DFT results

Tl2HgSnS4 (space group I-42m), (110) surface by r²SCAN+rVV10 (remark: may be polar) => E_surf 0.72 J/m²
FeCo4Al3 (space group Im-3m), (310) surface by r²SCAN => E_surf 2.59 J/m²
Zr6FeSn2 (space group P-62m), (11-21) surface by r²SCAN => E_surf 1.63 J/m²
(11-1) TaRuSr2O6 surface (space group C2/m, #12) by r²SCAN => E_surf 1.34 J/m²
AgAlS2 (silver aluminum disulfide) (space group P3m1, #156), (10-11) surface by r²SCAN+rVV10 (remark: perhaps lowered by a distortion) => E_surf 0.60 J/m²
(230) CrZn3N4 surface (space group Pmn2_1, #31), no spin by r²SCAN => E_surf 1.13 J/m²
(31-1) GaGeO3 surface (space group C2/c, #15) by r²SCAN => E_surf 0.25 J/m²
CoNiSi (space group Pnma), (001) surface by r²SCAN => E_surf 2.23 J/m²
Ag2SO3 (silver sulphite) (space group P2_1/c, #14), (110) surface by r²SCAN+rVV10 (remark: perhaps lowered by a distortion) => E_surf 0.53 J/m²
ScHf5Si4 (space group P4/m), (120) surface by r²SCAN => E_surf 2.14 J/m²
(012) Cr8O21 surface (space group P-1, #2) by r²SCAN+U => E_surf 0.23 J/m²
(11-20) Zr6CN3 surface (space group R3, #146) by r²SCAN+rVV10 => E_surf 2.59 J/m²
(10-11) GaCo8Zr3 surface (space group R3m, #160) by r²SCAN => E_surf 2.19 J/m²
(10-13) AlPtV surface (space group P6_3/mmc, #194) by r²SCAN => E_surf 1.74 J/m²
(110) GaMg2SbN4 surface (space group Pc, #7) by r²SCAN+rVV10 (remark: may be polar) => E_surf 1.73 J/m²
(010) Y3AsSe2 surface (space group Immm, #71) by r²SCAN => E_surf 0.64 J/m²